DFT results

* NbPd6Cu intermetallic (Amm2), +3% biaxial strain in the (010) plane, other dimensions held: hybrid DFT (HSE06) calculated energy band gap 0.00 eV
* potassium lithium titanium chloride (K2LiTiCl6) (P-3m1): optB88-vdW calculated energy band gap 0.00 eV
* Rb3Cs3Cd6AsP5 (P31m), -1.5% uniaxial strain along [1-100]: hybrid DFT (HSE06) calculated energy band gap 0.81 eV
* tin selenide (Sn5Se6) (C2/m): hybrid DFT (HSE06) calculated energy band gap 0.00 eV
* Ni6CuAgGa4 (I4/mmm), +1% biaxial strain in the (100) plane: hybrid DFT (HSE06) calculated energy band gap 0.00 eV
* niobium mercury iodide (NbHgI4) (C2/m): rev-vdW-DF2 calculated energy band gap 0.00 eV
* Al4CN2S (I-42m): DFT (PBEsol) calculated energy band gap 0.76 eV
* Ge4Sn2Te3Se3 (C2/m): AM05 (remark: doubtful: the gap is so narrow that the bands may be crossed or inverted) calculated energy band gap 0.12 eV
* Cu2HgSnSe2S2 (Fmm2), -0.8% biaxial strain in the (001) plane: hybrid DFT (HSE06) calculated energy band gap 0.57 eV
* C17Fe5NiO16 (P-1): optB86b-vdW+U calculated energy band gap 1.77 eV
* Mg2AlBiO6 (R3), +1.6% biaxial strain in the (0001) plane: hybrid DFT (HSE06) calculated energy band gap 3.08 eV
* Ge5S2SeTe2 (I4mm): mTASK calculated energy band gap 0.56 eV